Simulation summary

HSE run on tetragonal MgIr2Ga2 (P4/mbm, #127) (remark: doubtful: it includes the strain energy of another functional's geometry) finished: formation enthalpy = -0.62 eV per atom
HSE run on tetragonal La2Rh4PtBi3 (P-4m2, #115) finished: formation enthalpy = -0.73 eV per atom
GGA-PBEsol run on trigonal CsLiTeSe (P3m1, #156) finished: formation enthalpy = -0.72 eV per atom
TM run on tetragonal TaCuGa2 (P4/mmm, #123) finished: formation enthalpy = -0.26 eV per atom